First-principles data

PBEsol gives monoclinic Ba<sub>2</sub>Ca<sub>2</sub>Cd<sub>2</sub>AsPBi<sub>2</sub> (Cm, No. 8) a mixing energy relative to BaCaCdAsBi and BaCaCdPBi in the Cmc21 structure of 0.684 meV/atom.